Computed values

- α-In2Se3-type AlInS2Se monolayer, atomic planes S/Al/Se/In/S from bottom to top, the polar form is the one with its fourfold metal below, uniform polarization reversal at fixed lattice, starting with the fourfold metal below and sixfold above, s is the path length over all atoms: r2SCAN+rVV10 (remark: not checked against measurements) relative energy at s = 0.36 Å 9.5 meV per 5-atom cell, relative energy at s = 0.72 Å 32.1 meV per 5-atom cell, relative energy at s = 1.09 Å 59.3 meV per 5-atom cell, relative energy at s = 1.45 Å 81.9 meV per 5-atom cell, relative energy at s = 1.81 Å 92.9 meV per 5-atom cell, relative energy at s = 2.19 Å 94.3 meV per 5-atom cell